{"compound": "peroxide O-O bond arising from self-trapping of holes (net charge +2) in InGaZnO4 glass cooled at 270 K ps⁻¹", "method": "DFT-HSE06", "remark": "a learned potential made the glass; not checked against measurements, and a related check on crystals missed", "SD of ε(+2/0) over sites at the valence band top [eV]": 0.09, "inter-site SD of the +2/0 charge transition level (CTL) with respect to E_VBM, for sites at the top of the VB [eV]": 0.15}